DFT results

AcZnIO6 (space group P312) by r2SCAN meta-GGA => zinc electric field gradient (V_zz) 2.34 ×10²¹ V/m², η_Q(Zn) 0.00, Zn quadrupolar coupling constant C_Q (absolute value) 6.91 MHz, max. NQR freq. (Zn) 2.07 MHz, actinium electric field gradient (V_zz) -26.7 ×10²¹ V/m², η_Q(Ac) 0.00
Mg2Ag6Ga (space group P42/mnm) by r2SCAN meta-GGA => magnesium electric field gradient (V_zz) 0.22 ×10²¹ V/m², η_Q(Mg) 0.14, Mg quadrupolar coupling constant C_Q (absolute value) 1.06 MHz, max. NQR freq. (Mg) 0.316 MHz, gallium electric field gradient (V_zz) -3.33 ×10²¹ V/m², η_Q(Ga) 0.15
TlAg2InCl6 (space group R3) by r2SCAN+rVV10 => thallium electric field gradient (V_zz) 3.93 ×10²¹ V/m², η_Q(Tl) 0.00, indium electric field gradient (V_zz) -0.35 ×10²¹ V/m², η_Q(In) 0.00, In quadrupolar coupling constant C_Q (absolute value) 6.51 MHz, max. NQR freq. (In) 1.09 MHz
Fe2MnSn (space group I4mm) by r2SCAN meta-GGA => tin electric field gradient (V_zz) 3.58 ×10²¹ V/m², η_Q(Sn) 0.00